First-principles data

## amorphous Al2O3 with 7.2 OH per nm², C atom (in C12H31MoN4; bonded to 3 H and N; C-N 1.47 Å) of reacted Mo(NtBu)2(NMe2)2 (turned into C12H31MoN4 (with H from the slab, on O)), coverage 0.45 per nm²
HSE06 ΔSCF on r²SCAN+rVV10 geometries results
remark: not checked against measurements; one small patch, and a learned potential made the glass; the surface is metastable, as it has a lower form; other products may be lower
C 1s XPS binding-energy shift relative to C bonded to 3 H and N in gaseous (tBuN)2(Me2N)2Mo: 0.83 eV

## amorphous oxide of In and Ga in the atomic ratio 1:5, O atom (bonded to 3 Ga at 1.82 to 1.97 Å) (the lower in coupling of 2 such), defect-free, melt-quenched sample 7
DFT-r2SCAN results
remark: such values missed their lab check; a learned potential made the glass; the sign means little, as η is near 1
¹⁷O C_Q: -5.20 MHz
EFG asymmetry parameter η: 0.92

## unsaturated bond on a Si atom bonded to three O atoms, close to the interface of SiO2 on Si0.75Ge0.25(001) strained to match Si, 3.6 Å into the amorphous SiO2 from interface 2, total charge 0, reaction: Si• + H2O → Si-OH + H
LC-ωPBE + transition-state theory with a kT/h prefactor results
remark: one path at one site in one model; the bonds that change differ from those named; the released atom ends up bonded, not free; not checked against measurements
log10 of the backward rate constant in s⁻¹, including ZPE correction, at 125 °C: -13.0
log10 of the backward rate constant in s⁻¹, including ZPE correction, at 400 °C: -2.2

## wurtzite aluminium nitride (P63mc), substitutional calcium impurity at the aluminum site paired with a substitutional zirconium impurity at the aluminum site, charge -1, spin 1/2, about Cs symmetry, nucleus: Zr with 5 N at 2.07 to 2.73 Å, part of the defect and with the most spin
DFT-HSE06 results
remark: hardly checked against measurements for such a metal; much of the isotropic part may be the PAW potential's error; the isotropic part is numerically unsure by about 3 MHz; the orbital term is left out, and may be large; the isotropic part lacks core polarization
a_iso(⁹¹Zr): 42.5 MHz